First-principles data

Sc(Me-amd)3 adsorbed on Al/Sc-terminated Al3Sc(111) precovered with 2.0 Me-amd per nm², 2.03 nm² cell, Me-amd: N,N'-dimethylacetamidinate; rev-vdW-DF2; net Bader charge of the adsorbate: -0.02 e; work-function difference between the surface with and without the adsorbate: -0.05 eV; maximum harmonic vibrational wavenumber of the adsorbate: 3065 cm^-1
HI adsorbed on Mo(110) precovered with 12.5 CO per nm², 1.12 nm² cell; rev-vdW-DF2; net Bader charge of the adsorbate: 0.07 e; work-function difference between the surface with and without the adsorbate: -0.11 eV; maximum harmonic vibrational wavenumber of the adsorbate: 2228 cm^-1